Calculated properties

| Crystal | System | Method | Remark | s-projected atomic spin population (PAW sphere) [electrons] | on-site p spin magnetisation within the PAW radius [electrons] |
|---|---|---|---|---|---|
| a-InGaZnO4 | O atom (neighbours Ga at 1.84 Å (which has 3 O), In at 2.06 Å (5 O), In at 2.11 Å (6 O); 2.64 Å from the defect) at an O vacancy (charge +1; the missing O was bonded to 1 In, 2 Ga and 1 Zn; nearest metals Ga at 1.8 Å, Zn at 2.1 Å, In at 2.3 Å, Ga at 2.3 Å and Ga at 3.4 Å) | LAK on r2SCAN geometries | a learned potential made the glass; it may ionize in a larger cell; this form is never the stable one in HSE06 | 0.005 | 0.046 |